Calculated properties

rhombohedral ordered Mg$_{0.4}$Cd$_{0.6}$S$_{0.6}$Se$_{0.4}$ [No. 160] by PBEsol → lowest optical phonon at the zone centre (negative if imaginary) 26.68 cm⁻¹
tetragonal Ag$_3$Cu [No. 129] by PBEsol → lowest optical phonon at the zone centre (negative if imaginary) 50.40 cm⁻¹
Co4Ni8Cu [C2/m] by PBEsol → lowest optical phonon at the zone centre (negative if imaginary) 98.89 cm⁻¹
YGeBi [Cmcm] by SevenNet-0 (machine-learned potential) → lowest optical phonon at the zone centre (negative if imaginary) 23.04 cm⁻¹
KCoCl3 [P63/mmc] by PBEsol → lowest optical phonon at the zone centre (negative if imaginary) -116.8 cm⁻¹
trigonal ordered In$_{0.5}$Ga$_{0.5}$P$_{0.25}$Sb$_{0.75}$ [No. 156] by PBEsol → lowest optical phonon at the zone centre (negative if imaginary) 29.06 cm⁻¹
trigonal Co$_2$NiAl$_3$ [No. 156] by PET-OMat-S (machine-learned potential) → lowest optical phonon at the zone centre (negative if imaginary) 79.41 cm⁻¹
trigonal Y$_3$PTe$_2$ [No. 164] by PET-OMat-S (machine-learned potential) → lowest optical phonon at the zone centre (negative if imaginary) 81.10 cm⁻¹
tetragonal BeTl$_2$GeTe$_4$ [No. 121] by PBEsol → lowest optical phonon at the zone centre (negative if imaginary) 21.63 cm⁻¹
monoclinic CdSn$_5$Se$_6$ [No. 12] by PET-OMat-S (machine-learned potential) → lowest optical phonon at the zone centre (negative if imaginary) -29.63 cm⁻¹
hexagonal Co$_2$PdNi [No. 187] by SevenNet-0 (machine-learned potential) → lowest optical phonon at the zone centre (negative if imaginary) 52.87 cm⁻¹
trigonal RuIrPd [No. 156] by PET-OMAD-S (machine-learned potential) → lowest optical phonon at the zone centre (negative if imaginary) 58.64 cm⁻¹
hexagonal CrNi$_5$ [No. 189] by PBEsol → lowest optical phonon at the zone centre (negative if imaginary) 158.2 cm⁻¹
hexagonal InGa$_4$Bi [No. 191] by PBEsol → lowest optical phonon at the zone centre (negative if imaginary) -49.77 cm⁻¹
trigonal Co$_2$Ag [No. 164] by EAM (force field) → lowest optical phonon at the zone centre (negative if imaginary) 51.85 cm⁻¹
orthorhombic Hf$_3$Zr$_2$Mn [No. 65] by MACE-MPA-0 (machine-learned potential) → lowest optical phonon at the zone centre (negative if imaginary) 49.04 cm⁻¹
monoclinic Fe$_4$Pt$_2$Pd$_2$Ni [No. 12] by EAM (force field) (remark: doubtful: it relaxed to a cell whose proportions differ from the given one's by over 8%) → lowest optical phonon at the zone centre (negative if imaginary) 84.87 cm⁻¹
trigonal BaMnWO$_6$ [No. 149] by PBEsol → lowest optical phonon at the zone centre (negative if imaginary) 65.08 cm⁻¹
orthorhombic PdCu$_5$Zn$_6$ [No. 65] by PET-MAD-S 1.6 (machine-learned potential) → lowest optical phonon at the zone centre (negative if imaginary) 85.98 cm⁻¹
monoclinic Sr$_3$Al$_2$Sn$_4$ [No. 12] by MACE-MPA-0 (machine-learned potential) → lowest optical phonon at the zone centre (negative if imaginary) 36.39 cm⁻¹
cubic ZrCuGa [No. 216] by PET-OMAD-S (machine-learned potential) → lowest optical phonon at the zone centre (negative if imaginary) 190.7 cm⁻¹
Hf4ZrC2N3 [I4mm] by PET-OMat-S (machine-learned potential) → lowest optical phonon at the zone centre (negative if imaginary) 87.11 cm⁻¹
monoclinic Sc$_3$In$_2$Se$_6$ [No. 12] by SevenNet-0 (machine-learned potential) → lowest optical phonon at the zone centre (negative if imaginary) 37.21 cm⁻¹
orthorhombic Zr$_3$RhN [No. 63] by PBEsol → lowest optical phonon at the zone centre (negative if imaginary) 100.9 cm⁻¹